| formula | system | theory | remark | standard ΔG at 25 °C [kJ mol⁻¹] |
|---|---|---|---|---|
| aqueous conversion of [MoO2(C3H3O4)(OH)(H2O)] (distorted octahedral, singlet, ligand bound by 2 carboxyl O, protonated at carboxyl O) to [MoO2(C3H3O4)(OH)(H2O)2] (octahedral, singlet, ligand bound by 1 carboxyl O, protonated at carboxyl O) | balanced by liquid water; ligand, in any protonation state: malonate | PBE0-D3(BJ)/SMD//B3LYP-D4 with no outer waters | not checked against measurements | -3.4 |
| aqueous conversion of [WO3(H2SiO4)(H2O)]²⁻ (octahedral, singlet, ligand bound by 2 O, protonated at O ×2) to [WO2(H3SiO4)(OH)3]²⁻ (octahedral, singlet, ligand bound by 1 O, protonated at O ×3) | balanced by liquid water; ligand, in any protonation state: silicate | ωB97M-V/SMD//B3LYP-D4 with 12 explicit outer waters and a learned potential's vibrations | not checked against measurements; unsure by about 10 kJ/mol | 15.0 |
| aqueous conversion of [MoO2(C2H5O2)(OH)(H2O)] (distorted octahedral, singlet, ligand bound by 1 alcohol O and 1 alcohol OH, protonated at coordinated alcohol O) to [MoO2(C2H6O2)(OH)2] (trigonal bipyramidal, singlet, ligand bound by 1 alcohol OH, protonated at alcohol O and coordinated alcohol O) | balanced by liquid water; ligand, in any protonation state: ethylene glycol | LC-ωPBE-D3(BJ)/SMD//B3LYP-D4 with no outer waters | not checked against measurements | 12.8 |
| aqueous conversion of [Pb(NH3)(OH)(H2O)2]⁺ (distorted seesaw, singlet) to [Pb(NH3)(OH)(H2O)]⁺ (trigonal pyramidal, singlet) | water gained or lost referenced to the liquid | r²SCAN-D4/SMD//B3LYP-D4 with no outer waters | not checked against measurements | 1.2 |
| aqueous conversion of [Cu(C2O4)(H2O)]⁻ (distorted T-shaped, singlet, ligand bound by 2 carboxyl O) to [Cu(C2O4)(H2O)2]⁻ (T-shaped, singlet, ligand bound by 1 carboxyl O) | balanced by liquid water; ligand, in any protonation state: oxalate | PBE0-D3(BJ)/SMD//B3LYP-D4 with no outer waters | not checked against measurements | 20.0 |
| the aqueous conversion of [WO2(C2H4NO2)(OH)(H2O)] (distorted octahedral, singlet, ligand bound by 1 amine N and 1 carboxyl O) to [WO2(C2H5NO2)(OH)2] (trigonal bipyramidal, singlet, ligand bound by 1 carboxyl O, protonated at amine N) | balanced by liquid water; ligand, in any protonation state: glycinate | r²SCAN-D4/SMD//B3LYP-D4 with no outer waters | not checked against measurements | -8.3 |
| aqueous conversion of [Zn(H3SiO4)(H2O)5]⁺ (octahedral, singlet, ligand bound by 1 O, protonated at O ×3) to [Zn(H3SiO4)(H2O)4]⁺ (trigonal bipyramidal, singlet, ligand bound by 1 O, protonated at O ×3) | balanced by liquid water; ligand, in any protonation state: silicate | r²SCAN-D4/SMD//B3LYP-D4 with no outer waters | not checked against measurements | 9.5 |
| aqueous conversion of [Cu(HSO4)(H2O)5]⁺ (octahedral, doublet, ligand bound by 1 sulfuryl O, protonated at sulfuryl O) to [Cu(HSO4)(H2O)4]⁺ (square pyramidal, doublet, ligand bound by 1 sulfuryl O, protonated at sulfuryl O) | balanced by liquid water; ligand, in any protonation state: sulfate | PBE0-D3(BJ)/SMD//B3LYP-D4 with no outer waters | not checked against measurements | 7.9 |
| the aqueous conversion of [Co(C2F3O2)(H2O)5]⁺ (octahedral, quartet, ligand bound by 1 carboxyl O) to [Co(C2F3O2)(H2O)4]⁺ (octahedral, quartet, ligand bound by 2 carboxyl O) | balanced by liquid water; ligand, in any protonation state: trifluoroacetate | LC-ωPBE-D3(BJ)/SMD//B3LYP-D4 with no outer waters | not checked against measurements | 5.3 |
| aqueous conversion of [Ca(C6H5O7)(H2O)5]⁻ (dodecahedral, singlet, ligand bound by 1 alcohol OH and 2 carboxyl O, protonated at coordinated alcohol O) to [Ca(C6H5O7)(H2O)4]⁻ (capped octahedral, singlet, ligand bound by 1 alcohol OH and 2 carboxyl O, protonated at coordinated alcohol O) | balanced by liquid water; ligand, in any protonation state: citrate | PBE0-D3(BJ)/SMD//B3LYP-D4 with no outer waters | not checked against measurements | -5.2 |
| the aqueous conversion of [Cu(C2F3O2)(H2O)3] (distorted tetrahedral, singlet, ligand bound by 1 carboxyl O) to [Cu(C2F3O2)(H2O)] (linear, singlet, ligand bound by 1 carboxyl O) | balanced by liquid water; ligand, in any protonation state: trifluoroacetate | ωB97M-V/SMD//B3LYP-D4 with no outer waters | not checked against measurements | -14.1 |
| aqueous conversion of [Ni(SO4)2(H2O)4]²⁻ (octahedral, triplet, ligand bound by 2 sulfuryl O) to [Ni(SO4)2(H2O)3]²⁻ (octahedral, triplet, ligand bound by 3 sulfuryl O) | balanced by liquid water; ligand, in any protonation state: sulfate | LC-ωPBE-D3(BJ)/SMD//B3LYP-D4 with no outer waters | not checked against measurements | 8.2 |
| aqueous conversion of [BaCl(H2O)7]⁺ (distorted dodecahedral, singlet) to [BaCl(H2O)6]⁺ (pentagonal bipyramidal, singlet) | water gained or lost referenced to the liquid | r²SCAN-D4/SMD//B3LYP-D4 with no outer waters | not checked against measurements | 4.5 |
| aqueous conversion of [Zr(O2)2(H2O)4] (distorted dodecahedral, singlet, ligand bound by 4 O) to [Zr(HO2)(O2)(OH)(H2O)2] (pentagonal bipyramidal, singlet, ligand bound by 3 O and 1 OH, protonated at coordinated O) | balanced by liquid water; ligand, in any protonation state: peroxide | r²SCAN-D4/SMD//B3LYP-D4 with no outer waters | not checked against measurements | 5.8 |
| aqueous conversion of [Cu(SO4)(H2O)5] (octahedral, doublet, ligand bound by 1 sulfuryl O) to [Cu(SO4)(H2O)4] (square pyramidal, doublet, ligand bound by 1 sulfuryl O) | balanced by liquid water; ligand, in any protonation state: sulfate | ωB97M-V/SMD//B3LYP-D4 with 12 explicit outer waters and a learned potential's vibrations | not checked against measurements; unsure by about 10 kJ/mol | 8.0 |
| the aqueous conversion of [Zr(O2)(H2O)6]²⁺ (distorted dodecahedral, singlet, ligand bound by 2 O) to [Zr(HO2)(OH)(H2O)4]²⁺ (pentagonal bipyramidal, singlet, ligand bound by 1 O and 1 OH, protonated at coordinated O) | balanced by liquid water; ligand, in any protonation state: peroxide | ωB97M-V/SMD//B3LYP-D4 with no outer waters | not checked against measurements | 6.6 |